Q: What does r2SCAN meta-GGA give for amorphous Ni50Ta50 with one Ta atom replaced by Ru (averaged over the different sites) (remark: this method missed its lab check; a learned potential made the glass; only 2 sites gave a value; sites were chosen for an easy hop of the host's atom)?
A: The activation energy of the vacancy hop relative to Ta's own (barrier difference less binding) is 1.06 eV.

Q: What does HSE06 (relaxed in HSE06) give for O_i in low-density a-InGaZnO4 (ρ = 5.24 g/cm³) (at a site where it rests at charge 0 as a peroxide ion, with O bonded to Zn at 1.96 Å, Zn at 2.10 Å, In at 2.23 Å, and O bonded to Zn at 2.01 Å, In at 2.32 Å) (remark: a learned potential made the glass; not checked against measurements, and a related check on crystals missed; one site in one model)?
A: The effective correlation energy U is -0.69 eV.

Task: estimate the HSE06 hybrid DFT result for substitutional vanadium on the hafnium site in m-HfO2 (overall spin moment 1 μB when the defect charge is +2, 0 μB when it is +1) (remark: the same atoms are lower as another defect; the host also self-traps holes; such barriers missed their lab check, and real ones can be far lower).
Answer: classical capture barrier from the configuration-coordinate curves (hole capture at charge +1) 0.15 eV

Q: What does ωB97M-V/SMD//B3LYP-D4 give for the third transition state in the aqueous cleavage of the Zr-O bond of Zr(OH)3-OZr(OH)3 (a cluster model of ZrO2) by H2O2 (keeping its O-O bond) (3 further explicit waters, etchant at 1 mol/L, a path on which the metal first binds the new group; at this point: Zr-O forms and 3 H transfers)?
A: The Zr-O Wiberg bond order (bond to the leaving group) is 0.81, the intrinsic atomic orbital charge on the central Zr is 1.74 e, the intrinsic atomic orbital charge on the leaving O is -0.84 e and the Zr-O Wiberg bond order (forming bond) is 0.31.

Q: What does r2SCAN-D4/SMD//B3LYP-D4 with no outer waters give for the aqueous conversion of [Ga(CHN4)(H2O)5]²⁺ (octahedral, singlet, ligand bound by 1 ring N) to [Ga(CH2N4)(OH)(H2O)4]²⁺ (octahedral, singlet, ligand bound by 1 ring N, protonated at ring N) (balanced by liquid water; ligand, in any protonation state: tetrazolate) (remark: not checked against measurements)?
A: The standard Gibbs energy change at 25 °C is -1.0 kJ/mol.

Q: What does rev-vdW-DF2//r2SCAN+rVV10 give for the reaction HfI3* + F* → Hf vacancy + HfFI3(g) at a top Hf atom (originally bonded to 6 F) on amorphous HfF4 (1.39 nm² slab cell) (remark: not checked against measurements; a state may be metastable; one site of one small amorphous model)?
A: The desorption energy of the etch product is 1.82 eV.

Task: estimate the DFT (PBEsol) result for Ag at the fcc Cu Σ9 (221)[1-10] symmetric tilt GB (1 solute atom per 0.77 nm²) (remark: the same calculation in r2SCAN missed its lab check).
Answer: segregation energy from a substitutional site in bulk Cu (negative if bound) (most stable site) -0.22 eV

Q: What does B3LYP-D4/C-PCM give for the second transition state in the aqueous cleavage of the Si-C bond of Si(OH)3-C2H5 (a cluster model of a low-k film, as made or after a plasma) by OH⁻ (3 further explicit waters, etchant at 1 mol/L, associative path; at this point: Si-C breaks and H transfer)?
A: The Si-C distance (bond to the leaving group) is 2.553 Å and the magnitude of the imaginary frequency is 1000 cm-1.

Q: What does harmonic transition-state theory on r2SCAN+rVV10//rev-vdW-DF2 give for CH3O* dissociation into HCHO* and H* on the Si-terminated C49-TiSi2(021) surface (a < c < b) (remark: the same calculation in rev-vdW-DF2 missed its lab check on barriers; the surface itself rearranges)?
A: The log10 of the backward rate constant in s⁻¹ (300 °C, per site at unit coverages) is 0.9.

Task: estimate the r2SCAN with semicore states result for a Zn atom (bonded to 4 O at 1.91 to 2.14 Å) in amorphous 2:1:1 indium-gallium-zinc oxide (pristine, quenched model 4) (remark: such values missed their lab check; a learned potential made the glass).
Answer: quadrupole coupling C_Q of ⁶⁷Zn -25.3 MHz

Q: What does HSE06 (partly with r2SCAN force constants) + T-matrix and Boltzmann transport give for a substitutional oxygen atom (O_Ge) in Ge-I (charge q = 0, with off-site relaxation of O, n_def = 1×10²⁰ cm⁻³) (remark: the same calculation in r2SCAN missed its lab check; from a small supercell, whose images affect the defect strongly; rough, as an atom is too loosely held to be harmonic; rough, as it relaxed to another structure than r2SCAN's; that move may be an artifact of one k-point; rough, as its distortion may be an artifact of one k-point)?
A: The reduction of the lattice thermal conductivity at 300 K is 69 % and the added thermal resistivity at 300 K is 34 m K/kW.

Task: estimate the r2SCAN+rVV10//rev-vdW-DF2 result for the RuCl2(CO)3* + O* → RuCl2(CO)2* + CO2* step on the (0001) surface of Ru (remark: this method puts whole depositions too far uphill).
Answer: reaction energy (each species adsorbed separately) 0.71 eV